DFT results

N on Si's site near the interface of pseudomorphic Si0.75Ge0.25 on Si(001), 7.2 Å into Si from interface 1, 4-fold Si-coordinated site | TASK (remark: one site in one model; shallow levels aren't counted) | stable charge state at the VBM of Si0.75Ge0.25: 0.00 e | thermodynamically stable charge state at E_F = E_CBM in Si0.75Ge0.25: -1 e